Calculated properties

Formula & Symmetry & System & Method & Remark & Result & experiment \\
\hline
Ba2TiSnO6 & Fm-3m & V substituting for Sn, 1 in 4 & PBEsol & doubtful & largest local magnetic moment (spin contribution) 0.614 Bohr magnetons & - \\
ScZnSn & Pnma & (001) surface, 12.3 Å film & HSE06 & - & density of electronic states g(E) within roughly 0.2 eV on either side of the Fermi level 0.391 states/eV per atom & - \\
CaBe2Ge2-type SrPd$_{2}$Sb$_{2}$ (1 0 0) surface & - & d$_{slab}$ = 11.6 Å & MS-B86bl & - & theoretical E$_{gap}$ 0.00 eV & bulk SrPd2Sb2 (CaBe2Ge2 type, P4/nmm): band gap 0 eV (a metal, no gap) \\
cubic NbIrPb intermetallic & F$\bar{4}$3m, No. 216 & - & LDA & - & B$_{0}$ 183 GPa & - \\
orthorhombic ZrAg$_{4}$ intermetallic & Immm, No. 71 & (0 0 1)-oriented surface, d$_{slab}$ = 14.5 Å & SevenNet-0 (machine-learned potential) & - & E$_{surf}$ 0.95 J m⁻² & - \\
orthorhombic W$_{6}$PCl$_{17}$ & Imm2, No. 44 & Cl$_\text{i}^{0}$ center, pure-element reservoirs, 24-atom supercell & r2SCAN+D3(BJ) & - & E$_{f}$ 1.19 eV & - \\
rock-salt SnTe & - & S$_\text{Te}$ center, 1 out of 16 & HSE06 & - & theoretical electronic gap between occupied and empty levels 0.025 eV & - \\
InAl3PAs3 & Pmm2 & Mg substituting for Al (site 3 of 3), 1 in 12 & PBEsol & - & substitutional energy 0.80 eV & - \\
hafnium zirconium tantalum silicide (HfZrTa$_{2}$Si$_{2}$) & - & slab cut parallel to the (100) plane, around 8 angstroms thick, outermost tantalum swapped out for titanium & PBEsol & - & mean nearest-neighbour distance 2.679 angstrom; thickness t measured between outermost atomic centres 6.101 angstrom; shortest interatomic distance between a substituted site and the remainder of the film 2.715 angstrom & - \\
monoclinic AgCu$_{7}$ intermetallic & P2/m, No. 10 & Au$_\text{Cu}$ center (site 5 of 5), 1 out of 28 & BEEF-vdW & - & density of electronic states g(E) within roughly 0.4 eV on either side of the Fermi level 0.282 states/eV per atom & - \\
CsSnF2Br & Cm & neutral Li interstitial, 35-atom cell, from the pure elements & PBEsol & - & E$_{f}$ -0.59 eV & - \\
Sr2IrZn & R3m & (11-20) surface, 19.5 Å film & r²SCAN & - & E$_{surf}$ 0.74 J m⁻² & - \\
orthorhombic SrCa$_{2}$Zn$_{2}$ intermetallic & Cmmm, No. 65 & - & PBEsol+D3(BJ) & doubtful: it includes the strain energy of another functional's geometry & formation energy per atom -0.13 eV/atom & - \\
triclinic Ti$_{7}$VC$_{2}$N$_{6}$ & P1, No. 1 & Va$_\text{Ti}^{0}$ center (site 6 of 7), cell size N$_{atoms}$ = 32 & r²SCAN & - & density of electronic states g(E) within roughly 0.4 eV on either side of the Fermi level 0.374 states/eV per atom & - \\
Fr2AsOF5 & I4mm & - & HSE06 & - & theoretical direct gap E$_{g}$,dir 5.265 eV; hole eff. mass (directional harmonic avg.) 2.853 m0 & - \\
orthorhombic Cd$_{2}$SSe & I2$_{1}$2$_{1}$2$_{1}$, No. 24 & Vac$_\text{S}^{0}$ center (site 1 of 2), pure-element reservoirs, 32-atom supercell & r2SCAN+rVV10 & doubtful: it includes the strain energy of another functional's geometry & E$_{f}$ 3.28 eV & - \\